Simulation summary

wurtzite AlN with B on 16.7% of the cation sites, (0001) film at 0% biaxial strain, one quasi-random Al40B8N48 cell by r2SCAN+rVV10 (remark: not checked against measurements) → clamped static relative permittivity perpendicular to the c axis 8.67, low-frequency dielectric constant for E ∥ c, clamped cell 10.05
wurtzite-type AlN with dysprosium substituted on 33.3% of the cation sites, no applied stress, one SQS realization with cell contents Al₃₂Dy₁₆N₄₈ by DFT-LDA → clamped static relative permittivity perpendicular to the c axis 10.60, low-frequency dielectric constant for E ∥ c, clamped cell 13.67
wurtzite-type GaN with ytterbium substituted on 8.33% of the cation sites, no applied stress, one SQS realization with cell contents Ga₄₄Yb₄N₄₈ by GGA-PBEsol (remark: not checked against measurements) → clamped static relative permittivity perpendicular to the c axis 10.44, low-frequency dielectric constant for E ∥ c, clamped cell 11.87
wurtzite-structure GaN containing 8.33 at.% magnesium and 8.33 at.% zirconium relative to total cations, (0001) layer biaxially strained by -2%, one Ga₄₀Mg₄Zr₄N₄₈ quasirandom cell, no configurational averaging by DFT-LDA (remark: not checked against measurements) → clamped static relative permittivity perpendicular to the c axis 10.00, low-frequency dielectric constant for E ∥ c, clamped cell 12.03
wurtzite-structure AlN containing 16.7 at.% zinc and 16.7 at.% germanium relative to total cations, no applied stress, one SQS realization with cell contents Al₃₂Zn₈Ge₈N₄₈ by DFT-LDA → clamped static relative permittivity perpendicular to the c axis 9.02, low-frequency dielectric constant for E ∥ c, clamped cell 10.20
wurtzite GaN with germanium substituted on 12.5% of cation sites and a compensating cation-vacancy concentration of 4.17% of cation sites, no applied stress, one SQS realization with cell contents Ga₄₀Ge₆N₄₈ by HSE (remark: not checked against measurements) → clamped static relative permittivity perpendicular to the c axis 9.45, low-frequency dielectric constant for E ∥ c, clamped cell 10.49
wurtzite Al0.75Sc0.25N with Ga on 8.33% of the cation sites, (0001) film at 0% biaxial strain, one quasi-random Al32Sc12Ga4N48 cell by r²SCAN (remark: not checked against measurements) → clamped static relative permittivity perpendicular to the c axis 9.23, low-frequency dielectric constant for E ∥ c, clamped cell 11.99
wurtzite-type Al₀.₇₅Sc₀.₂₅N with yttrium substituted on 2.08% of the cation sites, no applied stress, one SQS realization with cell contents Al₃₅Sc₁₂YN₄₈ by GGA-PBEsol → clamped static relative permittivity perpendicular to the c axis 9.77, low-frequency dielectric constant for E ∥ c, clamped cell 13.04
wurtzite-type GaN with yttrium substituted on 25% of the cation sites, no applied stress, one SQS realization with cell contents Ga₃₆Y₁₂N₄₈ by r2SCAN+rVV10 (remark: not checked against measurements) → clamped static relative permittivity perpendicular to the c axis 11.14, low-frequency dielectric constant for E ∥ c, clamped cell 13.75
wurtzite GaN with Be on 25% of the cation sites and Sn on 25% of the cation sites, stress-free, one quasi-random Ga24Be12Sn12N48 cell by HSE (remark: not checked against measurements) → clamped static relative permittivity perpendicular to the c axis 11.09, low-frequency dielectric constant for E ∥ c, clamped cell 12.32
wurtzite-type GaN with scandium substituted on 8.33% of the cation sites, (0001) layer biaxially strained by -2%, one Ga₄₄Sc₄N₄₈ quasirandom cell, no configurational averaging by GGA-PBEsol (remark: not checked against measurements) → clamped static relative permittivity perpendicular to the c axis 9.95, low-frequency dielectric constant for E ∥ c, clamped cell 11.32
wurtzite-type Al₀.₇₅Sc₀.₂₅N with boron substituted on 12.5% of the cation sites, no applied stress, one SQS realization with cell contents Al₃₀Sc₁₂B₆N₄₈ by GGA-PBEsol → clamped static relative permittivity perpendicular to the c axis 11.52, low-frequency dielectric constant for E ∥ c, clamped cell 15.20
wurtzite Al₀.₇₅Sc₀.₂₅N:Ca (6.25% of cation sites) with compensating N vacancies (2.08% of N sites), no applied stress, one SQS realization with cell contents Al₃₃Sc₁₂Ca₃N₄₇ by GGA-PBEsol → clamped static relative permittivity perpendicular to the c axis 10.37, low-frequency dielectric constant for E ∥ c, clamped cell 15.28
wurtzite-type GaN with lanthanum substituted on 41.7% of the cation sites, no applied stress, one SQS realization with cell contents Ga₂₈La₂₀N₄₈ by r2SCAN+rVV10 (remark: not checked against measurements) → clamped static relative permittivity perpendicular to the c axis 21.23, low-frequency dielectric constant for E ∥ c, clamped cell 21.71
wurtzite-structure AlN containing 8.33 at.% calcium and 8.33 at.% zirconium relative to total cations, (0001) layer biaxially strained by -2%, one Al₄₀Ca₄Zr₄N₄₈ quasirandom cell, no configurational averaging by r²SCAN (remark: not checked against measurements) → clamped static relative permittivity perpendicular to the c axis 8.81, low-frequency dielectric constant for E ∥ c, clamped cell 10.82
wurtzite-type GaN with yttrium substituted on 33.3% of the cation sites, (0001) layer biaxially strained by -2%, one Ga₃₂Y₁₆N₄₈ quasirandom cell, no configurational averaging by DFT-LDA (remark: not checked against measurements) → clamped static relative permittivity perpendicular to the c axis 11.78, low-frequency dielectric constant for E ∥ c, clamped cell 13.93
Sc-doped wurtzite GaN (33.3% of cations replaced), dopants in full columns along [0001], Ga₃₂Sc₁₆N₄₈ supercell, zero stress by GGA-PBEsol (remark: not checked against measurements) → clamped static relative permittivity perpendicular to the c axis 11.29, low-frequency dielectric constant for E ∥ c, clamped cell 13.40
wurtzite-structure GaN containing 4.17 at.% zinc and 2.08 at.% tantalum relative to total cations, no applied stress, one SQS realization with cell contents Ga₄₅Zn₂TaN₄₈ by r²SCAN (remark: not checked against measurements) → clamped static relative permittivity perpendicular to the c axis 9.92, low-frequency dielectric constant for E ∥ c, clamped cell 11.12
wurtzite-type ZnO with magnesium substituted on 66.7% of the cation sites, (0001) layer biaxially strained by -1%, one Mg₃₂Zn₁₆O₄₈ quasirandom cell, no configurational averaging by GGA-PBEsol (remark: not checked against measurements) → clamped static relative permittivity perpendicular to the c axis 6.59, low-frequency dielectric constant for E ∥ c, clamped cell 7.63
wurtzite-type AlN with boron substituted on 8.33% of the cation sites, (0001) layer biaxially strained by +2%, one Al₄₄B₄N₄₈ quasirandom cell, no configurational averaging by r2SCAN+rVV10 (remark: not checked against measurements) → clamped static relative permittivity perpendicular to the c axis 8.69, low-frequency dielectric constant for E ∥ c, clamped cell 9.93
wurtzite-type AlN with yttrium substituted on 25% of the cation sites, no applied stress, one SQS realization with cell contents Al₃₆Y₁₂N₄₈ by HSE → clamped static relative permittivity perpendicular to the c axis 9.64, low-frequency dielectric constant for E ∥ c, clamped cell 12.49
wurtzite-type GaN with scandium substituted on 50% of the cation sites, (0001) layer biaxially strained by +3%, one Ga₂₄Sc₂₄N₄₈ quasirandom cell, no configurational averaging by r²SCAN (remark: not checked against measurements) → clamped static relative permittivity perpendicular to the c axis 12.02, low-frequency dielectric constant for E ∥ c, clamped cell 21.47
wurtzite AlN with In on 8.33% of the cation sites, (0001) film at 0% biaxial strain, one quasi-random Al44In4N48 cell by GGA-PBEsol (remark: not checked against measurements) → clamped static relative permittivity perpendicular to the c axis 8.59, low-frequency dielectric constant for E ∥ c, clamped cell 10.12
wurtzite-structure Al₀.₆₇Sc₀.₃₃N containing 2.08 at.% magnesium and 2.08 at.% titanium relative to total cations, no applied stress, one SQS realization with cell contents Al₃₀Sc₁₆TiMgN₄₈ by r²SCAN → clamped static relative permittivity perpendicular to the c axis 9.62, low-frequency dielectric constant for E ∥ c, clamped cell 13.37